Compound  Symmetry  Case  Functional  Remark  Result
ordered Ge0.125Si0.875C  P-4m2  -  GFN1-xTB (tight binding)  without LO-TO splitting  ω_max(Γ) 772 cm^-1
LaO10Pd4Y3  Pm  -  HSE06 hybrid DFT  -  theoretical minimum vertical band gap 3.017 eV
Ag2SeTe2  C2/m  -  GGA-PBEsol  -  density of electronic states g(E) within roughly 0.2 eV on either side of the Fermi level 0.548 states/eV per atom; VRH shear modulus G 6.34 GPa; polycrystalline Young's modulus (Hill) 18.39 GPa; ν_VRH 0.451; longitudinal sound speed in the polycrystalline material 3.128 km s⁻¹; transverse wave speed c_T in a polycrystalline solid 0.936 km s⁻¹
Ir2MnTa  P4/mmm  -  HSE06 hybrid DFT  doubtful: it relaxed to a cell whose proportions differ from the given one's by over 8%  volume 15.1 Å³ per atom
IrNb6Ni  Pm-3  -  SCAN  -  density of electronic states g(E) within roughly 0.2 eV on either side of the Fermi level 0.739 states/eV per atom
GaAlBAs3  P3m1  +3% biaxial strain in the (0001) plane  SOGGA11  -  volume 20.6 Å³ per atom
ZrTi3Cu4  P4mm  -  HSE06 hybrid DFT  doubtful: it includes the strain energy of another functional's geometry  heat of formation -0.10 eV per atom
CaIn2O4  P2_1/m  -  HSE06 hybrid DFT  -  B_0 105 GPa
Co2ScZr  Fm-3m  -  HSE06 hybrid DFT  -  total magnetic moment per atom 0.29 μB per atom
Br6Li2RbSb  R-3  -0.8% biaxial strain in the (0001) plane  vdW-DF-cx  -  theoretical minimum vertical band gap 3.122 eV
GaHfNi4  Cmmm  -  HSEsol  -  theoretical energy band gap 0.00 eV
AlGaTe2  Cm  -  rVV10  -  theoretical minimum vertical band gap 0.931 eV
Co2Ge2Zr  I4/mmm  -  DFT-LDA  -  volume 13.7 Å³ per atom
ordered Si0.5Sn0.5  P-6m2  at 1.5 GPa  r2SCAN+D3(BJ)  -  volume 26.2 Å³ per atom
Cs2SiTe4Zn  I-42m  -  DFT-LDA  -  volume 34.1 Å³ per atom
AlCo3Ga2  P4/mmm  -  r2SCAN meta-GGA  -  C33 300.2 GPa; C44 138.5 GPa; ν_VRH 0.275; longitudinal sound speed in the polycrystalline material 6.428 km s⁻¹; transverse wave speed c_T in a polycrystalline solid 3.579 km s⁻¹; Debye temperature (elastic) 526.9 K